Relaxed structures from a DFT study of In on Cd's site at the Cd core of the 30° Shockley partial in CdTe (F-43m)

They can include metastable forms and reference structures, such as a clean host or a free molecule. Learned potentials proposed many of the starting structures, and made any amorphous part.

The defect in the dipole's cell (Cd287InTe288, net moment 1 μB), relaxed in r2SCAN:
576
Lattice="24.8616 -22.7179 1.0841 23.4425 22.7179 -1.3517 0 0 18.5481" pbc="T T T"
Cd 33.18 11.873 -0.654
Cd 17.085 11.758 -0.557
Te 17.119 14.623 -0.561
Te 19.814 7.055 -0.49
Cd 30.542 8.059 -0.515
Te 22.48 10.84 -0.487
Te 30.521 10.884 -0.543
Cd 25.155 11.798 -0.485
Te 25.175 14.637 -0.465
Cd 19.812 15.556 -0.48
Cd 27.853 15.61 -0.503
Cd 27.953 4.254 -0.351
Te 27.888 7.085 -0.447
Cd 22.489 7.995 -0.446
Te 19.875 18.409 -0.407
Te 27.898 18.443 -0.423
Cd 22.573 19.372 -0.381
Te 30.872 -0.518 -0.125
Cd 17.45 0.374 -0.055
Cd 25.519 0.467 -0.134
Cd 33.483 0.504 -0.118
Te 20.358 -4.247 0.128
Cd 31.099 -3.357 0.108
Cd 23.017 -3.31 0.061
Te 36.618 -4.213 0.202
Te 17.769 -8.027 0.347
Cd 36.598 -7.1 0.321
Cd 15.047 -3.244 0.345
Te 15.11 -11.728 0.545
Cd 12.417 -7.07 0.618
Cd 39.326 -3.375 0.59
Te 9.74 -8.033 0.737
Te 12.401 -4.275 0.691
Cd 7.138 -3.283 0.849
Te 47.579 -0.5 0.842
Te 39.582 -0.489 0.858
Cd 44.934 0.47 0.896
Te 7.234 -0.451 0.962
Cd 4.6 0.499 1.083
Te 4.875 3.332 1.319
Cd 7.597 4.253 1.333
Cd 39.932 4.393 1.315
Te 7.655 7.106 1.439
Te 39.927 7.192 1.435
Cd 37.229 0.762 1.568
Te 13.122 3.177 1.615
Cd 10.373 7.975 1.552
Cd 13.069 11.781 1.64
Te 37.242 3.516 1.678
Te 15.763 7.034 1.733
Cd 34.524 8.142 1.657
Te 34.526 10.95 1.663
Cd 15.779 4.166 1.783
Te 31.892 7.116 1.807
Cd 18.441 7.973 1.82
Te 18.443 10.832 1.768
Te 26.507 10.862 1.832
Cd 21.124 11.773 1.825
Cd 29.175 11.831 1.78
Te 21.154 14.623 1.837
Te 29.184 14.659 1.808
Te 21.266 3.3 1.938
Cd 31.904 4.296 1.908
Te 23.861 7.075 1.88
Cd 26.528 8.027 1.87
Cd 23.838 15.579 1.855
Te 23.895 18.421 1.931
Cd 26.582 19.399 1.902
Cd 13.599 0.306 1.989
Te 29.287 3.286 1.985
Cd 23.93 4.236 1.975
Te 26.873 -0.496 2.194
Te 34.871 -0.505 2.211
Cd 21.511 0.473 2.176
Cd 29.52 0.462 2.179
Te 18.875 -0.484 2.26
Cd 24.396 -18.447 2.426
Te 24.381 -4.259 2.384
Te 32.494 -4.27 2.442
Cd 27.049 -3.329 2.375
Te 21.704 -19.418 2.485
Te 24.473 -15.61 2.526
Cd 27.162 -14.66 2.498
Te 27.178 -11.817 2.523
Cd 29.866 -10.889 2.539
Te 21.784 -8.028 2.543
Te 29.852 -8.039 2.495
Cd 24.455 -7.092 2.484
Cd 32.539 -7.134 2.55
Cd 35.183 -3.377 2.485
Cd 19.01 -3.307 2.454
Cd 19.176 -14.611 2.624
Te 35.246 -11.872 2.621
Cd 21.825 -10.855 2.567
Te 16.373 -4.281 2.63
Te 19.146 -11.796 2.668
Te 37.944 -8.059 2.653
Cd 16.424 -7.089 2.676
Cd 40.64 -7.156 2.839
Cd 13.757 -10.816 2.881
Te 13.75 -8.013 2.93
Te 40.694 -4.286 2.904
Cd 43.411 -3.37 2.999
Cd 11.125 -3.277 3.037
Cd 8.414 -7.077 3.064
Te 8.442 -4.259 3.148
Te 43.586 -0.519 3.204
Cd 40.977 0.517 3.186
Te 11.19 -0.473 3.327
Cd 8.58 0.534 3.26
Te 3.263 -0.477 3.392
Cd 0.616 0.478 3.437
Te 41.184 3.318 3.597
Te 8.954 3.343 3.657
Cd 38.584 8.128 3.77
Cd 11.723 4.175 3.863
Te 11.702 7.043 3.895
Cd 35.851 4.421 4.016
Te 35.899 7.216 3.959
Cd 14.399 7.948 4.048
Te 14.407 10.825 3.972
Cd 33.175 11.878 3.992
Te 17.213 3.28 4.146
Cd 30.538 8.064 4.128
Te 22.48 10.846 4.146
Te 30.518 10.887 4.098
Cd 17.091 11.758 4.083
Te 17.124 14.621 4.074
Cd 27.853 15.611 4.132
Te 33.282 3.318 4.217
Cd 19.88 4.221 4.245
Te 19.816 7.069 4.153
Te 27.885 7.086 4.193
Cd 22.493 8.002 4.193
Cd 25.156 11.801 4.151
Te 25.175 14.639 4.169
Cd 19.816 15.552 4.157
Te 19.88 18.404 4.23
Te 27.899 18.444 4.208
Te 25.298 3.294 4.308
Cd 27.946 4.255 4.298
Cd 22.577 19.368 4.257
Te 14.906 -0.503 4.5
Te 22.873 -0.483 4.504
Te 30.877 -0.511 4.513
Cd 25.521 0.466 4.502
Cd 33.487 0.513 4.519
Cd 17.526 0.471 4.582
Te 25.71 -19.406 4.736
Cd 28.41 -18.445 4.724
Te 28.421 -4.266 4.704
Cd 31.098 -3.351 4.744
Cd 23.024 -3.313 4.699
Cd 20.429 -18.434 4.818
Te 28.491 -15.602 4.814
Cd 31.192 -14.677 4.847
Cd 23.153 -14.649 4.849
Cd 25.834 -10.875 4.841
Te 25.807 -8.036 4.806
Cd 28.485 -7.11 4.806
Te 20.37 -4.262 4.771
Te 36.617 -4.218 4.838
Te 20.47 -15.607 4.932
Te 23.153 -11.816 4.883
Te 31.213 -11.822 4.861
Cd 33.915 -10.925 4.94
Te 33.914 -8.054 4.876
Cd 20.435 -7.086 4.866
Cd 15.029 -3.28 4.948
Cd 17.803 -10.857 4.998
Te 17.772 -8.043 4.987
Cd 36.597 -7.105 4.956
Te 15.12 -11.781 5.167
Cd 39.327 -3.387 5.226
Cd 12.414 -7.072 5.269
Te 9.736 -8.027 5.38
Te 12.394 -4.27 5.356
Cd 7.141 -3.288 5.477
Te 39.584 -0.505 5.498
Te 47.583 -0.504 5.481
Cd 44.938 0.465 5.534
Te 7.252 -0.454 5.584
Cd 4.615 0.498 5.714
Cd 12.493 0.301 5.826
Te 4.891 3.331 5.947
Cd 39.952 4.381 5.928
Cd 7.618 4.247 5.988
Te 7.661 7.101 6.084
Te 39.929 7.18 6.065
Cd 37.237 0.757 6.209
Te 13.035 3.167 6.183
Cd 10.384 7.955 6.235
Te 37.257 3.511 6.311
Cd 34.539 8.131 6.29
Te 34.534 10.94 6.297
Cd 13.064 11.783 6.278
Cd 15.745 4.071 6.441
Te 15.739 6.969 6.375
Te 31.902 7.115 6.441
Te 18.432 10.811 6.408
Cd 29.17 11.832 6.42
Te 29.176 14.659 6.447
Cd 31.939 4.294 6.531
Te 23.862 7.077 6.517
Cd 18.407 7.946 6.461
Cd 26.528 8.029 6.509
Te 26.502 10.863 6.47
Cd 21.115 11.755 6.463
Te 21.154 14.607 6.472
Cd 23.836 15.572 6.492
Cd 26.588 19.394 6.538
Te 21.27 3.297 6.581
Te 29.313 3.292 6.617
Cd 23.931 4.239 6.616
Te 23.9 18.415 6.566
Te 26.876 -0.492 6.833
Te 34.875 -0.506 6.846
Cd 21.52 0.468 6.809
Cd 29.522 0.466 6.818
Te 18.884 -0.482 6.891
Te 24.384 -4.257 7.024
Cd 27.052 -3.326 7.014
Te 21.717 -19.424 7.122
Cd 24.403 -18.446 7.061
Cd 27.159 -14.659 7.133
Te 29.85 -8.038 7.13
Cd 24.455 -7.091 7.123
Te 32.493 -4.269 7.076
Cd 35.183 -3.379 7.12
Cd 18.993 -3.309 7.073
Te 24.471 -15.61 7.16
Te 27.175 -11.816 7.158
Cd 21.825 -10.856 7.207
Cd 29.863 -10.888 7.173
Te 21.784 -8.03 7.185
Cd 32.537 -7.132 7.18
Cd 19.176 -14.619 7.263
Te 35.247 -11.886 7.27
Te 19.148 -11.803 7.308
Te 37.943 -8.06 7.29
Cd 16.422 -7.081 7.304
Te 16.359 -4.277 7.26
Cd 13.773 -10.847 7.501
Cd 40.643 -7.169 7.475
Te 40.699 -4.301 7.537
Te 13.757 -8.038 7.562
Cd 43.412 -3.377 7.635
Cd 8.404 -7.076 7.708
Cd 11.081 -3.211 7.672
Te 8.424 -4.261 7.79
Te 43.593 -0.527 7.843
Cd 40.987 0.51 7.817
Cd 8.644 0.428 7.901
Te 3.277 -0.482 8.021
Cd 0.631 0.474 8.068
Te 11.234 -0.481 8.158
Te 41.194 3.31 8.214
Te 8.931 3.282 8.308
Cd 38.595 8.114 8.407
Cd 11.704 4.03 8.523
Te 11.71 6.947 8.548
Te 35.908 7.207 8.597
Te 14.4 10.813 8.605
Cd 33.179 11.87 8.624
Cd 35.873 4.412 8.657
Cd 14.379 7.936 8.672
Te 30.519 10.885 8.733
Cd 17.084 11.752 8.719
Te 17.118 14.616 8.717
Te 17.199 3.227 8.791
Te 19.811 7.055 8.784
Te 27.889 7.086 8.828
Cd 22.485 7.997 8.829
Cd 30.544 8.061 8.762
Te 22.476 10.842 8.785
Cd 25.151 11.799 8.79
Te 25.171 14.638 8.809
Cd 19.816 15.535 8.789
Cd 27.848 15.611 8.772
Te 25.305 3.295 8.943
Te 33.298 3.318 8.853
Cd 19.849 4.204 8.875
Cd 27.955 4.255 8.925
Te 19.889 18.386 8.857
Te 27.895 18.443 8.852
Cd 22.583 19.363 8.892
Te 14.865 -0.557 8.962
Te 22.87 -0.482 9.145
Te 30.881 -0.511 9.149
Cd 25.519 0.467 9.14
Cd 17.449 0.372 9.219
Cd 33.492 0.512 9.155
Te 28.425 -4.266 9.341
Cd 23.016 -3.313 9.334
Te 25.735 -19.41 9.359
Cd 28.429 -18.445 9.351
Te 28.488 -15.601 9.448
Te 25.809 -8.036 9.443
Cd 28.488 -7.111 9.444
Te 20.358 -4.253 9.402
Cd 31.102 -3.352 9.383
Cd 20.437 -18.441 9.453
Cd 23.156 -14.653 9.487
Cd 31.185 -14.67 9.479
Te 23.155 -11.819 9.52
Te 31.21 -11.817 9.495
Cd 25.835 -10.875 9.478
Te 33.908 -8.046 9.511
Cd 20.429 -7.077 9.503
Te 36.608 -4.227 9.475
Te 20.473 -15.614 9.571
Cd 17.804 -10.854 9.633
Cd 33.908 -10.912 9.57
Te 17.767 -8.039 9.621
Cd 36.594 -7.111 9.594
Cd 15.045 -3.246 9.619
Te 15.126 -11.793 9.803
Cd 12.415 -7.071 9.893
Cd 39.323 -3.421 9.855
Te 9.738 -8.035 10.013
Te 12.399 -4.277 9.966
Cd 7.134 -3.282 10.125
Te 39.553 -0.538 10.093
Te 47.601 -0.511 10.112
Te 7.234 -0.45 10.236
Cd 44.954 0.45 10.17
Cd 4.599 0.499 10.356
Te 4.874 3.332 10.594
Cd 7.597 4.252 10.608
Cd 39.984 4.36 10.56
Te 7.655 7.106 10.713
Te 39.933 7.162 10.712
Cd 10.373 7.974 10.827
Cd 37.238 0.76 10.853
Te 13.119 3.176 10.89
Cd 34.545 8.126 10.926
Te 34.534 10.935 10.931
Cd 13.069 11.78 10.914
Te 37.28 3.512 10.962
Te 15.761 7.033 11.008
Te 18.441 10.831 11.045
Cd 15.777 4.165 11.058
Te 31.906 7.114 11.076
Cd 18.439 7.972 11.095
Cd 26.526 8.029 11.143
Te 26.503 10.863 11.107
Cd 21.123 11.769 11.102
Cd 29.172 11.832 11.055
Te 21.153 14.618 11.116
Te 29.181 14.66 11.083
Cd 23.836 15.576 11.132
Te 21.265 3.299 11.211
Te 29.31 3.291 11.249
Cd 23.928 4.238 11.247
Cd 31.934 4.294 11.156
Te 23.859 7.077 11.153
Te 23.895 18.418 11.21
Cd 26.581 19.399 11.178
Cd 13.597 0.305 11.261
Cd 21.51 0.472 11.449
Te 18.874 -0.486 11.533
Te 26.877 -0.493 11.467
Te 34.876 -0.505 11.486
Cd 29.524 0.466 11.452
Cd 27.05 -3.327 11.648
Te 21.771 -19.438 11.729
Cd 24.446 -18.445 11.685
Te 24.383 -4.258 11.657
Te 32.496 -4.269 11.716
Cd 19.009 -3.309 11.726
Te 24.476 -15.609 11.799
Cd 27.164 -14.657 11.772
Te 27.179 -11.815 11.796
Cd 21.824 -10.857 11.842
Cd 29.867 -10.887 11.813
Te 21.784 -8.03 11.817
Te 29.852 -8.037 11.769
Cd 24.455 -7.092 11.758
Cd 32.54 -7.132 11.824
Cd 35.186 -3.376 11.762
Cd 19.175 -14.621 11.897
Te 35.245 -11.873 11.895
Te 19.147 -11.804 11.943
Te 37.944 -8.061 11.927
Cd 16.422 -7.093 11.946
Te 16.372 -4.285 11.902
Cd 13.769 -10.842 12.125
Cd 40.64 -7.158 12.117
Te 13.754 -8.035 12.192
Te 40.696 -4.289 12.184
Cd 8.411 -7.076 12.338
Cd 43.431 -3.419 12.27
Cd 11.123 -3.277 12.311
Te 8.44 -4.259 12.423
Cd 41.021 0.413 12.362
Te 43.636 -0.575 12.476
Cd 8.579 0.535 12.536
Te 11.188 -0.473 12.601
Te 3.268 -0.477 12.668
Cd 0.621 0.476 12.713
Te 41.319 3.196 12.735
Te 8.95 3.344 12.934
Cd 38.593 8.138 13.035
Cd 11.721 4.174 13.138
Te 11.701 7.042 13.17
Te 35.914 7.206 13.236
Te 14.406 10.825 13.248
Cd 35.856 4.41 13.289
Cd 14.398 7.948 13.323
Cd 33.18 11.874 13.256
Te 17.212 3.28 13.42
Te 19.816 7.068 13.428
Cd 30.543 8.061 13.394
Te 22.479 10.847 13.424
Te 30.521 10.885 13.367
Cd 17.089 11.76 13.36
Cd 25.155 11.801 13.427
Te 17.121 14.623 13.355
Te 25.174 14.64 13.447
Cd 19.818 15.541 13.441
Cd 27.851 15.612 13.408
Te 33.283 3.316 13.482
Cd 19.879 4.22 13.519
Te 27.888 7.086 13.462
Cd 22.492 8.003 13.468
Te 19.882 18.391 13.522
Te 27.897 18.444 13.486
Cd 22.575 19.368 13.534
Te 25.302 3.296 13.576
Cd 27.952 4.255 13.557
Te 14.905 -0.504 13.771
Te 22.874 -0.481 13.776
Te 30.876 -0.511 13.787
Cd 25.523 0.468 13.774
Cd 33.487 0.511 13.793
Cd 17.526 0.47 13.855
Te 25.716 -19.407 14.019
Cd 20.513 -18.442 14.049
Cd 28.414 -18.446 14.003
Te 20.371 -4.259 14.044
Te 28.421 -4.265 13.977
Cd 31.099 -3.351 14.018
Cd 23.025 -3.31 13.971
Te 28.492 -15.601 14.087
Cd 31.193 -14.676 14.121
Cd 23.153 -14.65 14.122
Te 31.215 -11.821 14.134
Cd 25.836 -10.874 14.114
Te 33.917 -8.052 14.149
Te 25.808 -8.035 14.079
Cd 20.436 -7.082 14.139
Cd 28.486 -7.109 14.08
Te 36.622 -4.213 14.113
Te 20.471 -15.615 14.207
Te 23.156 -11.816 14.157
Cd 33.916 -10.924 14.214
Cd 36.599 -7.101 14.229
Cd 15.029 -3.281 14.22
Cd 17.805 -10.852 14.267
Te 17.773 -8.038 14.26
Te 15.121 -11.772 14.432
Cd 12.418 -7.08 14.527
Cd 39.328 -3.364 14.501
Te 9.738 -8.031 14.649
Te 12.396 -4.277 14.624
Te 39.593 -0.478 14.743
Cd 7.139 -3.287 14.753
Te 47.586 -0.504 14.758
Cd 44.941 0.464 14.811
Te 7.249 -0.454 14.861
Cd 4.612 0.5 14.993
Cd 12.494 0.301 15.1
In 39.92 4.419 15.089
Te 4.886 3.332 15.232
Cd 7.614 4.247 15.266
Te 7.661 7.102 15.359
Te 39.923 7.314 15.396
Cd 37.231 0.741 15.476
Te 13.036 3.167 15.457
Cd 10.383 7.956 15.51
Te 37.169 3.496 15.647
Te 15.739 6.969 15.649
Cd 34.536 8.134 15.554
Te 34.534 10.942 15.565
Cd 13.064 11.788 15.552
Cd 15.745 4.071 15.715
Te 31.9 7.114 15.71
Cd 18.408 7.947 15.735
Te 18.433 10.812 15.682
Te 26.506 10.862 15.743
Cd 21.115 11.756 15.742
Cd 29.174 11.83 15.691
Te 29.179 14.657 15.719
Cd 31.928 4.295 15.789
Te 23.864 7.077 15.79
Cd 26.53 8.028 15.779
Te 21.155 14.608 15.758
Cd 23.836 15.575 15.769
Te 23.897 18.418 15.846
Cd 26.585 19.396 15.815
Te 21.274 3.299 15.853
Te 29.304 3.291 15.884
Cd 23.935 4.239 15.886
Te 26.874 -0.491 16.106
Te 34.867 -0.515 16.122
Cd 21.521 0.469 16.082
Cd 29.52 0.466 16.09
Te 18.885 -0.479 16.165
Cd 24.405 -18.448 16.344
Te 24.385 -4.252 16.298
Te 32.491 -4.273 16.35
Cd 18.994 -3.305 16.346
Cd 27.053 -3.324 16.287
Te 21.717 -19.424 16.405
Te 24.472 -15.611 16.434
Cd 27.16 -14.659 16.406
Te 27.176 -11.817 16.432
Cd 29.864 -10.889 16.447
Te 29.85 -8.04 16.403
Cd 24.461 -7.085 16.397
Cd 35.18 -3.384 16.396
Cd 19.207 -14.588 16.538
Te 35.248 -11.883 16.544
Cd 21.837 -10.84 16.48
Te 21.789 -8.016 16.459
Cd 32.537 -7.135 16.454
Te 16.359 -4.273 16.533
Te 19.158 -11.776 16.581
Te 37.943 -8.054 16.565
Cd 16.422 -7.076 16.576
Cd 13.769 -10.836 16.763
Te 13.756 -8.029 16.83
Cd 40.639 -7.152 16.751
Te 40.69 -4.281 16.817
Cd 43.405 -3.363 16.911
Cd 11.084 -3.216 16.941
Cd 8.408 -7.078 16.977
Te 8.426 -4.263 17.062
Te 43.575 -0.509 17.115
Cd 40.968 0.53 17.083
Cd 8.646 0.427 17.175
Te 3.27 -0.479 17.299
Cd 0.623 0.477 17.349
Te 11.235 -0.485 17.43
Te 41.157 3.344 17.508
Te 8.933 3.281 17.582
Cd 38.547 8.19 17.737
Cd 11.706 4.031 17.797
Te 11.711 6.948 17.822
Te 35.884 7.222 17.877
Cd 14.38 7.939 17.945
Te 14.402 10.816 17.878
Cd 35.778 4.43 17.973
Te 17.201 3.229 18.064
Te 33.228 3.307 18.141
Cd 19.853 4.204 18.148
Te 14.866 -0.555 18.236
Te 25.303 3.295 18.216
Te 22.87 -0.48 18.419
Cd 28.413 -18.446 18.633
Te 28.421 -4.269 18.615
Te 25.715 -19.407 18.654
Cd 20.42 -18.429 18.722
Te 28.486 -15.601 18.723
Te 25.81 -8.036 18.717
Cd 28.488 -7.113 18.718
Te 20.476 -15.604 18.846
Cd 31.184 -14.67 18.753
Cd 23.162 -14.649 18.761
Te 23.157 -11.816 18.794
Te 31.212 -11.817 18.77
Cd 25.838 -10.875 18.753
Cd 33.91 -10.908 18.845
Te 33.913 -8.041 18.785
Cd 20.431 -7.07 18.778
Cd 17.805 -10.842 18.908
